| Crystal | Space group | Case | Theory | Remark | Result |
|---|---|---|---|---|---|
| KNa₁₁Al₄F₂₄ | R3, No. 146 | - | r²SCAN | - | static k value 8 |
| CuReO₄ (010) | Cmcm, No. 63 | - | r2SCAN+U | - | γ_surf 0.2 J m-2 |
| Ba₂Hf₂Ge₃O₁₂ | P2₁2₁2₁, No. 19 | - | r2SCAN, harmonic | - | lowest optical phonon frequency ω_opt(Γ) in r2SCAN (< 0 if imaginary) 38 cm-1; largest vibrational wavenumber at the Brillouin-zone centre (r2SCAN, LO shift omitted) 913 cm-1; lowest cell-doubling phonon frequency (r2SCAN, negative if imaginary) 30 cm-1; largest imaginary phonon frequency (r2SCAN, given as negative, 0 if none) 0 cm-1; ω_max (r2SCAN) 919 cm-1; average phonon frequency (r2SCAN) 354 cm-1 |
| LiCuAs₂ | Pna2₁, No. 33 | temperature: 900, bands: hse06, carriers: electrons, doping: 19 | phonons at Γ and the response to a field (r2SCAN) | - | AMSET input static dielectric constant ε_0 18.9; ħω_po 28 meV |
| Ta₂VB₃O₁₂ | I4₁/amd, No. 141 | - | r²SCAN | - | volume 9 A^3/atom |
| SrGe2S2 | P-3m1 | - | r2SCAN with spin-orbit coupling | - | energy gap at the r²SCAN level with spin–orbit interaction 0.00 eV |
| ordered Hf₀.₅Zr₀.₅Al₃ | P4/mmm, No. 123 | - | PBEsol | - | volume 17 A^3/atom |
| Ca6N3IBr2 | P-3m1 | - | HSE06 | - | calculated energy gap 3.4 eV |
| Na₄RuSi | P4/nmm, No. 129 | - | r²SCAN | - | K_0 17 GPa |
| CaAlB₃O₇ | Cmme, No. 67 | - | r²SCAN | - | static k value 11 |
| ordered Ga₁.₅Al₁.₅O₄ | P1̄, No. 2 | - | HSE06 | - | calculated direct band gap 4.67 eV |
| ZnAlBS₄ | I4̄, No. 82 | - | DD-r2SCANH with spin-orbit coupling | - | calculated energy gap 4.7 eV |
| full-Heusler Sr₂AuBi | - | - | r2SCAN+rVV10 | - | mass density 7.78 g/cm^3; energy relative to the most stable decomposition products 37 meV per atom; cohesion energy 3.51 eV atom⁻¹ |
| Sc₃ZrON₃ | P4mm, No. 99 | - | r²SCAN | - | E_f -2.4 eV atom⁻¹ |
| LaPd4Ag | Cmmm | - | r²SCAN | - | volume 19 A^3/atom |
| Be2TiSiN4 | I-42m | temperature: 300, grain: 20 | Boltzmann equation in PET-MAD, on a structure that the potential relaxed and DFT didn't | - | MLIP-BTE ⟨κ_lat⟩ at 300 K 50.62 W/(m K); maximum directional lattice thermal conductivity κ_lat at T = 300 K (BTE with MLIP force constants) 56.49 W/(m K); lowest principal lattice thermal conductivity (LTC) at 300 K from a phonon BTE calculation with a machine learning potential (MLP) 38.88 W/(m K); κ_L,max/κ_L,min at 300 K (MLIP, BTE) 1.45; MLIP-BTE average κ_lat at 300 K with no isotope scattering 52.47 W/(m K); mean ratio of phonon linewidth to phonon frequency at 300 K from the Boltzmann equation with MLIP force constants 0.40 % |
| CdZnSb₃As | P4₁, No. 76 | - | r²SCAN | - | E_f -0.1 eV atom⁻¹ |
| Zn₃TiGe₂N₆ (310) | Pna2₁, No. 33 | - | r²SCAN | may be polar | γ_surf 1.8 J m-2 |
| La₇Te₈ | P4₃32, No. 212 | - | r2SCAN+rVV10 | - | volume 36 A^3/atom |
| Cs₂Au₅In₈ | P3̄m1, No. 164 | - | r²SCAN | - | volume 29 A^3/atom |
| GePS | Pnma, No. 62 | - | r²SCAN | - | volume 23 A^3/atom |
| MgCuGe | F4̄3m, No. 216 | - | PBEsol | - | rigidity modulus 36 GPa; modulus of elasticity in tension 94 GPa |
| Li2CaSi4S4 | P-3m1 | - | HSEsol | - | volume 20 A^3/atom |
| MgSn2WO6 | R3 | - | TASK | - | calculated energy gap 2.0 eV |